Calculated properties

[r²SCAN] NaCl-type RhH: CIE L* = 85, a* value = -3, CIELAB b* (+ yellow, − blue) = 15, C* (CIELAB color) = 15
[r²SCAN] orthorhombic K2TeO4 [Fddd, orthorhombic]: number of electrons in occupied 2p states per O atom = 5.0, occupied O 2p band center relative to the valence band maximum = -1.19 eV
[r²SCAN] Tb4Ir7Ge6 [Im-3m]: Ir–Ge nearest-neighbor distance = 2.58 Å, Tb–Ir nearest-neighbor distance = 2.96 Å
[r²SCAN] monoclinic Y4GeAsSe2 [P2/m, monoclinic]: average volume per atom = 24.7 Å³/atom
[r²SCAN+U] herbertsmithite (Cu3Zn(OH)6Cl2): number of electrons in occupied 1s states per H atom = 0.3, occupied H 1s band center relative to the valence band maximum = -6.04 eV, number of electrons in occupied 3p states per Cl atom = 5.6, occupied Cl 3p band center relative to the valence band maximum = -1.43 eV
[r²SCAN] monoclinic Ag4Au3 [C2/m, monoclinic]: CIE L* = 93, a* value = -4, CIELAB b* (+ yellow, − blue) = 26, C* (CIELAB color) = 26
[r²SCAN] orthorhombic Zr3PdPt2Ga2Al [Amm2, orthorhombic]: average volume per atom = 17.6 Å³/atom
[r²SCAN] triclinic Cu2ZnO4 [P-1, triclinic]: r²SCAN energy gap without spin-orbit interaction = 0.39 eV
[r²SCAN shifted to the HSE06 gap] monoclinic KUBS4 [P21/m, monoclinic]: calculated offset of the absorption onset above the band gap = 0.16 eV, direct-transition absorption onset at α = 10 × 10⁴ cm⁻¹ = 3.31 eV, direct absorption coefficient at 589 nm = 0.72 per μm, ideal solar cell efficiency for a 0.5 μm thick absorber with direct absorption only = 18.8 %
[r²SCAN+U+rVV10] monoclinic Cr(BF4)Cl [C2/m, monoclinic]: principal EFG component Vzz at the Cr site = -4.49 ×10²¹ V/m², Cr quadrupolar asymmetry parameter ηQ = 0.39, size of the Cr NMR quadrupolar coupling CQ = 16.3 MHz, highest pure quadrupole resonance frequency of chromium = 8.34 MHz, principal EFG component Vzz at the B site = -0.67 ×10²¹ V/m², B quadrupolar asymmetry parameter ηQ = 0.91
[r²SCAN] cubic Li2PdGa [F-43m, cubic]: imaginary dielectric function ε2 (interband only) at 0.5 eV = 31, imaginary dielectric function ε2 (interband only) at 0.75 eV = 36, imaginary dielectric function ε2 (interband only) at 1 eV = 28, imaginary dielectric function ε2 (interband only) at 1.25 eV = 14, imaginary dielectric function ε2 (interband only) at 1.5 eV = 6.1, imaginary dielectric function ε2 (interband only) at 2 eV = 2.9
[r²SCAN+U] orthorhombic Bi6FeTi4O18 [Fmm2, orthorhombic]: electron effective mass me* along the a direction = 0.50 m_0, me*[001] = 0.66 m_0
[r²SCAN] monoclinic Na3SiS3 [P21/c, monoclinic]: electron density-of-states effective mass = 0.70 m_0, conduction-band effective DOS at room temperature = 1.5e+19 cm⁻³, gap to the next-higher conduction band = 0.22 eV, valence-band hole effective mass = 1.2 m_0, valence band DOS mass = 1.5 m_0, 300 K effective density of valence-band states NV = 4.6e+19 cm⁻³
[r²SCAN+U+rVV10 shifted to the HSE06 gap] monoclinic CoSbO2I [P21/m, monoclinic]: real part of the refractive index for E ∥ b at 589 nm = 2.30, n (λ = 589 nm, E nearly ⊥ ab) = 2.46, refractive index at 589 nm in a direction 4° from the a axis = 2.51
[r²SCAN] tetragonal Sc2Ru5AlB2 [P4/mbm, tetragonal]: spectral position of the reflectivity minimum = 530 nm, reflectance at the local minimum of the reflection spectrum = 36 %
[r²SCAN] Ca2ScPt3Ge4 [P-4m2]: Ca 3d projected DOS at the Fermi level (states/eV per Ca atom) = 0.25, Sc 3d projected DOS at the Fermi level (states/eV per Sc atom) = 0.72, Pt 5d projected DOS at the Fermi level (states/eV per Pt atom) = 0.34, Ge 4s projected DOS at the Fermi level (states/eV per Ge atom) = 0.057, Ge 4p projected DOS at the Fermi level (states/eV per Ge atom) = 0.48
[r²SCAN] monoclinic La2Pd3Ge2 [C2/m, monoclinic]: number of electrons in occupied 4s states per Ge atom = 1.4, occupied Ge 4s band center relative to the Fermi level = -8.66 eV, number of electrons in occupied 4p states per Ge atom = 2.8, occupied Ge 4p band center relative to the Fermi level = -2.78 eV
[r²SCAN] Cu2Au5Zn2 [C2/m]: free-carrier plasma frequency = 6.84 eV, r.m.s. Fermi speed = 10.2 ×10⁵ m/s, bulk resistivity × electron mean free path = 11.3 ×10⁻¹⁶ Ω m², smallest intraband plasma frequency = 6.20 eV, maximum plasma frequency = 7.51 eV, ρλ product along the best axis = 9.79 ×10⁻¹⁶ Ω m²
[r²SCAN] Mg4VPd15 [P4/mmm]: elastic shear modulus = 48.4 GPa, Young's modulus E = 131 GPa, Poisson ratio (ν) = 0.35, ρ = 9.63 g/cm^3, hydrostatic bulk modulus = 150 GPa, elastic anisotropy (universal index) = 1.6
[r²SCAN] tetragonal Mg2WRh5B2 [P4/mbm, tetragonal]: formation enthalpy = -0.47 eV per atom
[r²SCAN] MgTiPdPt [F-43m]: elastic shear modulus = 38.7 GPa, Young's modulus E = 107 GPa, Poisson ratio (ν) = 0.39, ρ = 9.96 g/cm^3, hydrostatic bulk modulus = 157 GPa, elastic anisotropy (universal index) = 4.0
[r²SCAN] Mg2Pd3Hg [Cmmm]: Pd 4d projected DOS at the Fermi level (states/eV per Pd atom) = 0.10, Hg 5d projected DOS at the Fermi level (states/eV per Hg atom) = 0.019
[r²SCAN] CsTlPuO4 [Imma]: ΔE to next VB (same spin) = 0.03 eV
[r²SCAN] LaCm3(PO4)4 [Cm]: mean Bader atomic volume of lanthanum = 17.3 Å³, average Bader volume of Cm = 16.5 Å³, mean Bader atomic volume of phosphorus = 2.8 Å³, mean Bader atomic volume of oxygen = 14.9 Å³